Crystal & Symmetry & Theory & Formation enthalpy [eV/atom] \\
\hline
NiRuSbO$_{6}$ & P$\bar{3}$1c & r²SCAN+U & -1.32 \\